When the (001) surface of K2CdPb in Cmcm (ending in K2Pb over Cd, from the bulk band edges) is calculated with r²SCAN, the CBM depth below vacuum is 2.68 eV. We ran r²SCAN on the (0001) surface plane of yttrium scandate (YScO3) in R-3, No. 148 (Y-terminated, with 3 O beneath) and found that its surface energy σ is 1.60 J/m². We ran r²SCAN with HSE06 band edges on tellurium-site antimony in Sr2MgTeO6 in C2/m, No. 12 (remark: further charges may be stable) and found that its N_unpaired (q = 0) is 1 and its N_unpaired (q = -1) is 0.00. We ran DD-RSH-CAM on vanadium-site molybdenum in calcium pyrovanadate (Ca2V2O7) in C2/m, No. 12 and found that its charge-state transition level (+1/−1) referenced to the VBM is 4.45 eV and its charge-state transition level (+1/−1) under the CBM is 2.29 eV. When the (11-1) surface of Zn3Mn3O8 in C2/m (ending in Zn over 2 O, from the bulk band edges) is calculated with r²SCAN, the CBM depth below vacuum is 4.07 eV. When Zn on Ga's site next to interstitial F in wurtzite GaN in P63mc is calculated with r²SCAN (remark: Zn_Ga–F_i can rearrange into a lower defect), the charge-state transition level (0/−1) referenced to the VBM is 0.60 eV and the charge-state transition level (−1/−2) referenced to the VBM is 0.94 eV. When ZrSnF6 (011) in P2/c, No. 13 (terminated by F (out of ZrF), with F, F, Zr (out of ZrF) and SnF beneath, from the bulk band edges) is calculated with HSE06, the IP is 8.43 eV. We ran HSE06 on NaMoSbO5 (120) in P2_1/c, No. 14 (O-terminated, with O, Mo, Na, O, O and SbO beneath, from the bulk band edges) and found that its IP is 7.76 eV. We ran r²SCAN on the (100) surface of LaAsO in P21/m (ending in La over O) and found that its out-of-plane displacement of outer lanthanum atoms (positive away from the slab centre) is -0.18 Å. When the (011) surface plane of potassium metaarsenate (KAsO3) in P2_12_12_1, No. 19 (KO-terminated, with KO and O beneath, from the bulk band edges) is calculated with r²SCAN, the CBM depth below vacuum is 2.29 eV. When phosphorus-site nitrogen complexed with an indium vacancy in zinc-blende indium phosphide is calculated with HSE06 (remark: N_P–v_In(+3) can rearrange into a lower defect; the host may rearrange around N_P–v_In(+3); N_P–v_In(+1) can rearrange into a lower defect; the host may rearrange around N_P–v_In(+1); N_P–v_In can rearrange into a lower defect), the charge-state transition level (+3/+1) referenced to the VBM is 0.40 eV and the charge-state transition level (+3/+1) under the CBM is 0.95 eV. When oxygen-site chlorine in orthorhombic lead zirconate (site 4f at 0 0.5 0.27, in the growth that favours it most) is calculated with r²SCAN with HSE06 band edges (remark: further charges may be stable), the E_form (E_F at midgap) is 1.83 eV.